DFT results

amorphous TiO2 surface with an OH density of 4.1 nm⁻², reaction Ru(acac)2(CO)2 → Ru(acac)2(CO)* + CO (Ru(acac)2(CO)2 = bis(acetylacetonato)dicarbonylruthenium), surface cell area 1.46 nm²; r2SCAN+rVV10 (remark: this method missed its lab check on barriers; one patch of a glass that a learned potential made); E_TS relative to the separated reactants 0.25 eV; largest E_a from a path minimum 1.83 eV
amorphous HfO2 with 6.7 × 10¹⁴ F atoms/cm², reaction Hf(NMe2)4 → Hf(NMe2)3* + NMe2* (Hf(NMe2)4 = tetrakis(dimethylamido)hafnium), surface cell area 1.19 nm²; rev-vdW-DF2//r2SCAN+rVV10 (remark: r2SCAN+rVV10 missed its lab check on barriers; a lower path may exist; one patch of a glass that a learned potential made; the saddle may be that of another motion; the slab has a lower form); energy barrier with respect to the adsorbed state 1.17 eV; E_TS relative to the separated reactants -1.13 eV
β-Si3N4(0001) with 6.0 OH and 6.0 NH per nm², carrying the product of Mo(cht)(CO)3 → Mo(cht)(CO)2* + CO, reaction Mo(cht)(CO)2* + H2 → MoH(CO)2(cht·H)*, surface cell area 1.50 nm²; optB88-vdW//r2SCAN+rVV10 (remark: not checked against measurements; the precursor's own reaction is doubtful; the slab has a lower form); energy of the adsorbed products relative to the separated reactants 1.04 eV
amorphous Al2O3 with 7.2 × 10¹⁴ F atoms/cm², HfCl4 adsorbed on a full inhibitor layer of (dimethylamino)trimethylsilane (bound by SiMe3(NMe2) → SiMe3(NMe2)*; 0.9 per nm²), surface cell area 1.11 nm²; transition-state theory on optB88-vdW//r2SCAN+rVV10 (remark: not checked against measurements; one patch of a glass that a learned potential made; the slab has a lower form; with estimated vibrations); Arrhenius activation energy for molecular desorption (250 °C) 1.35 eV; log10 k_des (k_des in s⁻¹) for desorption of the intact molecule at 150 °C 1.5; log10 k_des (k_des in s⁻¹) for desorption of the intact molecule at 250 °C 4.6; log10 k_des (k_des in s⁻¹) for desorption of the intact molecule at 350 °C 6.7